Calculated properties

Ba7Al13 (P-3m1), r2SCAN structure; PBEsol + Boltzmann transport with a constant relaxation time (remark: the same calculation in r2SCAN missed its lab check on Hall coefficients for a constant mean free path; a component's sign depends on the scattering that is assumed; so anisotropic that a polycrystal's value can lie far from the mean); weak-field ordinary Hall coefficient at 295 K with the magnetic field along the a axis 8.85 ×10⁻¹⁰ m³/C; ordinary Hall coefficient R0 in the low-field limit (T = 295 K, H ∥ c, negative for electrons) -2.04 ×10⁻¹⁰ m³/C; directionally averaged low-field Hall coefficient R0 at T = 295 K 5.22 ×10⁻¹⁰ m³/C
low-density amorphous structure of InGaZnO₄ at 5.53 grams per cubic centimetre, O atom (neighbours Ga at 1.83 Å (which has 4 O), Zn at 1.91 Å (4 O), In at 2.13 Å (5 O); 3.3 Å from the defect) at an O vacancy holding one H (charge -1; as H on metal; the missing O was bonded to 1 Ga and 2 Zn; nearest metals Ga at 1.6 Å, Zn at 2.4 Å, Zn at 2.8 Å, Zn at 3.3 Å and Ga at 3.3 Å); LAK on r²SCAN geometries (remark: such values missed their lab check; a learned potential made the glass; metals trap two of the electrons, and in HSE06 such forms are almost never as stable as charge +1); ¹⁷O QCC (C_Q) 3.35 MHz; electric-field-gradient (EFG) asymmetry η 0.81
CH3N(C)CH2CH2NCH3 adsorbed on Al/Ni-terminated NiAl(110); rev-vdW-DF2 (remark: this method missed its lab check); formation energy E_f with respect to gaseous CH₄, NH₃ and H₂ 5.56 eV
sinoite (Si₂ON₂), lithium atom occupying a silicon lattice site; r²SCAN with HSE06 band edges + a polaron self-interaction correction (remark: an unsure finite-size correction; a charge may not be stable); 0–0 transition energy for electron capture starting from charge state -2 3.07 eV; reorganization energy for electron capture by the q = -2 defect 0.99 eV; average phonon energy for electron capture in charge state -2 100 meV; lower bound on the Huang–Rhys factor S for electron capture in charge state -2 10.0; classical barrier for nonradiative electron capture in the -2 charge state 1.08 eV; full width at half maximum of the emission band at 300 K for electron capture at charge -2 0.76 eV